According to r²SCAN, ordered Mg0.75Cd0.25Te0.25S0.75 in No. 160 (-1% [11-20] uniaxial strain) has a mean atomic volume of 25.6 Å³ per atom.